At the DFT-HSE06 level, the point defect Sb_Se in orthorhombic Cd6SSe2Te3 (space group No. 21) (on 1 of 4 sublattice sites) shows a theoretical widest gap near the Fermi level of 0.282 eV, a theoretical gap between filled and empty levels of 0.000 eV and a largest spin moment on one atom of 0.404 μB.